According to r2SCAN, MgPd3Sn3 (space group R-3) has a CIELAB lightness L* of 79, a color coordinate a* of -2, a CIELAB b* of -5 and a chroma C* of 5. At the r2SCAN level, Co4Pt3 (space group I4/mmm) shows a CIELAB lightness L* of 87, a color coordinate a* of -1, a CIELAB b* of 5 and a chroma C* of 5. According to r2SCAN, Ca2MgRu2 (space group #71) has a CIELAB lightness L* of 80, a color coordinate a* of -2, a CIELAB b* of 1 and a chroma C* of 2. At the r2SCAN level, TaNb3N (space group P2/m) shows a CIELAB lightness L* of 80, a color coordinate a* of 0.00, a CIELAB b* of 3 and a chroma C* of 3. At the r2SCAN level, MgHf4Zr5 (space group #123) shows a CIELAB lightness L* of 80, a color coordinate a* of 2, a CIELAB b* of 5 and a chroma C* of 5. According to r2SCAN, Ag5SeO6 (space group C2/m) has a CIELAB lightness L* of 50, a color coordinate a* of -1, a CIELAB b* of 3 and a chroma C* of 3. According to r2SCAN, Ba5LaPt4 (space group #12) has a CIELAB lightness L* of 62, a color coordinate a* of 13, a CIELAB b* of 3 and a chroma C* of 14. At the r2SCAN level, Ba2Au7In (space group #115) shows a CIELAB lightness L* of 79, a color coordinate a* of 2, a CIELAB b* of 10 and a chroma C* of 10.